Task: estimate the HSE06 result for the vacancy-W pair ($\mathrm{Va_{O}}$–$\mathrm{W_{Hf}}$) in monoclinic hafnium oxide (on the 3-fold Hf-coordinated O site (mean O–Hf 2.08 Å), magnetic moment 2 μB in the +2 charge state and 1 μB in the +1 state, metastable configuration for charges +2 and +1).
Answer: total mass-weighted distortion ΔQ (+2/+1) 3.84 amu^½ Å and maximum displacement of any atom between the q = +2 and q = +1 geometries 0.17 Å

Q: What does PBEsol give for Ru substituting for Al at the coincidence interface of NiAl(110) with Ru(0001) (0.93 nm² of interface per solute atom, supercell with 8:15 surface cells, rotation angle 30°, in-plane strains in Ru of -0.2% and -2.2%) (remark: the same calculation in r2SCAN missed its lab check; an idealized interface, with no sites tried inside the Ru; the conductor would break within itself first)?
A: The Δ(2γ_int) per solute atom in the Rice-Wang model, solute on the NiAl fracture surface (negative = embrittling) is 0.21 eV.